First-principles data

MgBe₂ZnS₄ in P4̄2m, tetragonal, (001) in-plane biaxial strain of +2% by DFT (r2SCAN) → energy relative to the unstrained cell 4.767 meV/atom, mean in-plane stress, positive in tension 2.116 GPa
InGa5As6 in P31m, +1.5% uniaxial strain along [11-20] by DFT (r2SCAN) → energy relative to the unstrained cell 1.871 meV/atom, uniaxial stress, positive in tension 1.689 GPa
rhombohedral LaFeO₃, -3% strain along the [0001] axis, no transverse cell relaxation by PET-OMat-S (machine-learned potential) → energy relative to the unstrained cell 9.228 meV/atom, uniaxial stress, positive in tension -8.157 GPa
SrLaAuSTe₂ in Cmcm, orthorhombic, (001) in-plane biaxial strain of +1.6% by PET-OMat-S (machine-learned potential) → energy relative to the unstrained cell 3.682 meV/atom, mean in-plane stress, positive in tension 1.206 GPa
BaCa₄Te₅ in C2/m, monoclinic, -4.5% biaxial strain in (001), no Poisson relaxation by DFT (PBEsol) → energy relative to the unstrained cell 45.53 meV/atom, mean in-plane stress, positive in tension -5.473 GPa
TiMoGe₂Si₂ in Amm2, orthorhombic, uniaxial strain ε = -1% along [001] by CHGNet 0.3.0 (machine-learned potential) → energy relative to the unstrained cell 0.638 meV/atom, uniaxial stress, positive in tension -1.267 GPa
InAlPAs in Pmm2, orthorhombic, (010) in-plane biaxial strain of -2.4% by BEEF-vdW → energy relative to the unstrained cell 11.82 meV/atom, mean in-plane stress, positive in tension -3.192 GPa
MgZnO₂ in P6̄m2, hexagonal, uniaxial strain ε = +1.6% along [11̄00] by DFT (PBEsol) → energy relative to the unstrained cell 0.807 meV/atom, uniaxial stress, positive in tension 1.552 GPa
ZrFeRhGa in F-43m, -0.75% biaxial strain in the (001) plane by MS-PBEl → energy relative to the unstrained cell 1.769 meV/atom, mean in-plane stress, positive in tension -2.533 GPa
Hf₂GeS₄Se₂ in Cm, monoclinic, uniaxial strain ε = -1% along [010] by rVV10 → energy relative to the unstrained cell 0.840 meV/atom, uniaxial stress, positive in tension -1.136 GPa
Ba₄SrTe₅ in R3̄m, rhombohedral, uniaxial strain ε = +3.6% along [0001] by SevenNet-0 (machine-learned potential) → energy relative to the unstrained cell 4.114 meV/atom, uniaxial stress, positive in tension 0.936 GPa
Mn₂CoGe in F4̄3m, cubic, -3% biaxial strain in (001), no Poisson relaxation by PET-OMat-S (machine-learned potential) → energy relative to the unstrained cell 31.71 meV/atom, mean in-plane stress, positive in tension -15.17 GPa
Mg2Sn2P3As in C2, +0.75% biaxial strain in the (001) plane by PBEsol+D3(BJ) → energy relative to the unstrained cell 0.768 meV/atom, mean in-plane stress, positive in tension 0.661 GPa
Ba₃SrAg₄Se₆ in Cm, monoclinic, (100) in-plane biaxial strain of -1% by DFT (PBEsol) → energy relative to the unstrained cell 1.489 meV/atom, mean in-plane stress, positive in tension -0.915 GPa
cadmoselite (CdSe), (112̄0) in-plane biaxial strain of +0.8% by PET-OMAD-S (machine-learned potential) → energy relative to the unstrained cell 0.721 meV/atom, mean in-plane stress, positive in tension 0.532 GPa
B₅PAsSb₃ in R3m, rhombohedral, (101̄0) in-plane biaxial strain of -0.75% by CHGNet 0.3.0 (machine-learned potential) → energy relative to the unstrained cell 0.813 meV/atom, mean in-plane stress, positive in tension -0.991 GPa